First-principles data

* GeSiO4 (space group P21/c), -2.4% biaxial strain in the (010) plane: DFT (PBE) direction-averaged hole mass mh (harmonic mean) 1.462 m_0, strain energy Es 14.97 meV/atom, average of the two in-plane principal stresses (tension taken as positive) -11.29 GPa
* ferroelectric TaLiO3 (space group R3c), (0001) in-plane biaxial strain of +2.4%, no out-of-plane cell relaxation: GLLB-SC (remark: doubtful) direction-averaged hole mass mh (harmonic mean) 2.791 m_0
* Y2GeO5 (space group C2/c), -1.6% biaxial strain in the (001) plane: DFT (PBE) direction-averaged hole mass mh (harmonic mean) 1.764 m_0, strain energy Es 4.546 meV/atom, average of the two in-plane principal stresses (tension taken as positive) -2.988 GPa
* ordered Cd0.25Zn0.75S0.75Se0.25 (space group Cm), under biaxial strain of +1.6% in the (001) plane: DFT (LDA) direction-averaged hole mass mh (harmonic mean) 0.307 m_0, strain energy Es 3.169 meV/atom, average of the two in-plane principal stresses (tension taken as positive) 1.518 GPa
* TiMgO3 (space group C2/m), under biaxial strain of +2% in the (001) plane: DFT (PBE) direction-averaged hole mass mh (harmonic mean) 2.986 m_0, strain energy Es 4.373 meV/atom, average of the two in-plane principal stresses (tension taken as positive) 3.515 GPa
* ordered Ge1.5Si1.5N4 (space group P-6), under biaxial strain of +2.4% in the (0001) plane: DFT (PBE) (remark: doubtful) direction-averaged hole mass mh (harmonic mean) 2.122 m_0
* SiPCl (space group P1), -1.6% strain applied along the [001] axis: r2SCAN+D3(BJ) direction-averaged hole mass mh (harmonic mean) 0.406 m_0, strain energy Es 2.429 meV/atom, stress along the uniaxial loading direction (positive for tension) -1.683 GPa
* cubic ZnS, under biaxial strain of +1.2% in the (001) plane: DFT (PBE) direction-averaged hole mass mh (harmonic mean) 0.361 m_0, strain energy Es 1.379 meV/atom, average of the two in-plane principal stresses (tension taken as positive) 1.010 GPa; vs experimental value: unstrained ZnS (zincblende, F-43m): hole mass 0.59 m_e (300 K)
* Ruddlesden-Popper Zr2Ba3S7 (space group I4/mmm): r2SCAN+D3(BJ)-ATM direction-averaged hole mass mh (harmonic mean) 0.816 m_0
* HfGe2SiO8 (space group Pm), same cell size and shape as HfTi2SiO8: DFT (r2SCAN) direction-averaged hole mass mh (harmonic mean) 1.623 m_0
* B6N5P (space group Cm): GLLB-SC direction-averaged hole mass mh (harmonic mean) 0.349 m_0
* Sn2GeSi3N8 (space group Pm), -3% biaxial strain in the (001) plane, other dimensions held: DFT (PBEsol) (remark: doubtful) direction-averaged hole mass mh (harmonic mean) 1.446 m_0, strain energy Es 24.42 meV/atom
* ordered ZrS1.25Se0.75, free-standing 2D crystal, biaxial in-plane strain ε = +1.6%: GFN1-xTB (tight binding) direction-averaged hole mass mh (harmonic mean) 1.686 m_0, strain energy Es 4.222 meV/atom, mean normal membrane stress (tension positive) 0.973 N/m
* Li2GeMoO6 (space group R-3), at a pressure of 4 GPa: rSCAN direction-averaged hole mass mh (harmonic mean) 1.893 m_0
* hexagonal diamond Si (space group P63/mmc): GFN1-xTB (tight binding) direction-averaged hole mass mh (harmonic mean) 0.380 m_0; vs experimental value: Si (Fd-3m): hole mass 0.49 m_e (300 K)
* ordered Ga1.5Al0.5BN3 (space group Cm), at a pressure of 12 GPa: DFT (r2SCAN) direction-averaged hole mass mh (harmonic mean) 0.717 m_0
* ordered Sn0.25Ge0.25Si0.5O2 (space group Cmm2): DFT (r2SCAN) direction-averaged hole mass mh (harmonic mean) 1.394 m_0
* ordered ZnS0.5Se0.5 (space group Cm), strained +5.4% in shear between [001] and [010]: DFT (PBEsol) direction-averaged hole mass mh (harmonic mean) 0.342 m_0, strain energy Es 5.621 meV/atom, stress in shear 1.602 GPa
* Zr2BiLiO6 (space group P4/mmm): optB88-vdW (remark: doubtful) direction-averaged hole mass mh (harmonic mean) 1.730 m_0
* SnZrBa2O6 (space group P4/mmm): DFT (LDA) direction-averaged hole mass mh (harmonic mean) 1.199 m_0
* RbHg2BO3F2 (space group R32): RPBE+D3 (remark: doubtful) direction-averaged hole mass mh (harmonic mean) 2.238 m_0
* Mg2PI (space group P3m1): DFT (LDA) direction-averaged hole mass mh (harmonic mean) 0.438 m_0, arithmetic mean of the Voigt and Reuss shear moduli 8.76 GPa, VRH Young's modulus 23.91 GPa, C11 65.23 GPa, C12 36.62 GPa
* ordered Ga1.5Al0.5O3 (space group Cm): WC direction-averaged hole mass mh (harmonic mean) 3.355 m_0
* WMoS4 (space group R3m), +3% uniaxial strain along [11-20]: PBE+D3(BJ) direction-averaged hole mass mh (harmonic mean) 0.606 m_0, strain energy Es 9.821 meV/atom, stress along the uniaxial loading direction (positive for tension) 6.015 GPa
* WCu2S2Se2, free-standing 2D crystal, biaxial in-plane strain ε = -0.8%: GLLB-SC direction-averaged hole mass mh (harmonic mean) 0.502 m_0
* GeC7 (space group P-43m), under biaxial strain of +1% in the (001) plane: GFN1-xTB (tight binding) direction-averaged hole mass mh (harmonic mean) 0.461 m_0, strain energy Es 3.374 meV/atom, average of the two in-plane principal stresses (tension taken as positive) 7.488 GPa
* 33R-SiC (space group R3m), +1.6% uniaxial strain along [0001]: AM05 direction-averaged hole mass mh (harmonic mean) 0.706 m_0; vs experimental value: unstrained SiC (4H, P63mc): hole mass 1 m_e (density-of-states)
* Zn3Na2Te4 (space group P-43m), under biaxial strain of -0.5% in the (111) plane: DFT (LDA) direction-averaged hole mass mh (harmonic mean) 0.231 m_0, strain energy Es 0.176 meV/atom, average of the two in-plane principal stresses (tension taken as positive) -0.167 GPa
* WNa2O4 (space group Cmcm): DFT (r2SCAN) (remark: doubtful) direction-averaged hole mass mh (harmonic mean) 3.693 m_0
* GaKSe2 (space group I-42d): DFT (r2SCAN) direction-averaged hole mass mh (harmonic mean) 0.595 m_0
* GeSi5C6 (space group P3m1), +3% uniaxial strain along [11-20]: DFT (LDA) direction-averaged hole mass mh (harmonic mean) 0.588 m_0, strain energy Es 12.75 meV/atom, stress along the uniaxial loading direction (positive for tension) 12.76 GPa
* ordered Ge0.125Si0.875C (space group P3m1), +0.75% strain applied along the [0001] axis: GFN1-xTB (tight binding) direction-averaged hole mass mh (harmonic mean) 0.989 m_0, strain energy Es 0.810 meV/atom, stress along the uniaxial loading direction (positive for tension) 3.043 GPa